Simulation summary

[ωB97X-D3(BJ)] gaseous CuCp(PF3)⁻, doublet, anion of: (cyclopentadienyl)(trifluorophosphine)copper: shortest Cu-C distance (center to ligand) = 2.286 Å, longest Cu-C distance (center to ligand) = 2.306 Å, Cu-P distance = 2.191 Å, Cp-Cu-P angle = 180 degrees
[PBE0-D3(BJ)] gaseous CuCp(NCMe), NCMe: acetonitrile: shortest Cu-C distance (centre to ligand) = 2.195 Å, longest Cu-C distance (centre to ligand) = 2.198 Å, Cu-N distance (centre to ligand) = 1.807 Å, intrinsic atomic orbital charge on the central Cu = 0.84 e, Bader charge on the central Cu = 0.61 e
[ωB97X-D3(BJ)] gaseous CuCp(PH3)⁺, doublet, cation of: (cyclopentadienyl)(phosphine)copper: shortest Cu-C distance (center to ligand) = 2.259 Å, longest Cu-C distance (center to ligand) = 2.286 Å, Cu-P distance = 2.228 Å, Cp-Cu-P angle = 179 degrees
[ωB97X-D3(BJ)] gaseous CuCp(C2H4)⁻, doublet, rearranged, anion of: (cyclopentadienyl)(ethylene)copper (remark: the ion is at best metastable): shortest Cu-C distance = 2.004 Å
[PBE0-D3(BJ)] gaseous Cu(EtCp): shortest Cu-C distance (centre to ligand) = 2.148 Å, longest Cu-C distance (centre to ligand) = 2.164 Å, intrinsic atomic orbital charge on the central Cu = 0.89 e, Bader charge on the central Cu = 0.54 e
[PBE0-D3(BJ)] gaseous CuCp(C2Me2), C2Me2: 2-butyne: shortest Cu-C distance (centre to ligand) = 1.958 Å, longest Cu-C distance (centre to ligand) = 2.215 Å, intrinsic atomic orbital charge on the central Cu = 0.96 e, Bader charge on the central Cu = 0.57 e
[PBE0-D3(BJ)] gaseous Cu(MeCp): shortest Cu-C distance (centre to ligand) = 2.152 Å, longest Cu-C distance (centre to ligand) = 2.171 Å, intrinsic atomic orbital charge on the central Cu = 0.89 e, Bader charge on the central Cu = 0.54 e
[ωB97X-D3(BJ)] gaseous CuCp(PF3)⁺, doublet, cation of: (cyclopentadienyl)(trifluorophosphine)copper: shortest Cu-C distance (center to ligand) = 2.249 Å, longest Cu-C distance (center to ligand) = 2.282 Å, Cu-P distance = 2.199 Å, Cp-Cu-P angle = 172 degrees